First-principles data

Within PBEsol, WMo$_5$C$_6$ (space group Amm2) (-1.5% uniaxial strain along [001]) is found to have a density of states within about 0.4 eV of the Fermi level of 0.209 states/eV per atom, an energy relative to the unstrained cell of 4.198 meV/atom and a uniaxial stress, positive in tension of -8.852 GPa.

Within PBE, TaWS4 (space group P-3m1) (-1.2% biaxial strain in the (0001) plane) is found to have a density of states within about 0.4 eV of the Fermi level of 0.319 states/eV per atom.